Formula, Space group, Case, Method, Remark, Result
interstitial oxygen in amorphous indium gallium zinc oxide (In:Ga:Zn = 4:2:3), -, "at a site where it rests at charge 0 as a peroxide ion, with O bonded to In at 2.12 Å, In at 2.20 Å, In at 2.55 Å, and O bonded to Zn at 1.94 Å, In at 2.18 Å, Ga at 2.23 Å", DD-PBE0, "a learned potential made the glass; not checked against measurements, and a related check on crystals missed; a single hole may be bound too weakly; one site in one model; includes a lasting rearrangement of the glass", effective correlation energy U -0.90 eV
the gas-phase dissociation ZrF4⁺ → ZrF3⁺ + F, -, -, ωB97M-V//ωB97X-D3(BJ), not checked against measurements, dissociation energy at 0 K 0.79 eV
gas-phase reaction Zr(NMe2)4(OMe2) → Zr(NMe2)4 + Me2O, -, -, ωB97M(2)//PBE0-D3(BJ), not checked against measurements, bond dissociation enthalpy at 298 K 45.1 kJ/mol
Ni5Al3, Cmmm, "single Ni self-diffusion hop by the vacancy mechanism, 2.6 Å hop from Ni 2a to Ni 4h, jump vector (0.28, 0, 0.5) in fractional coordinates, a < b", RPBE + a wind-force scattering model, the same calculation in r2SCAN missed its lab check; its sign is often wrong in transition metals, "electron-wind coefficient K, the wind's effective charge times the resistivity (negative if pushed along the electron flow) (current along the jump) -70 μΩ cm"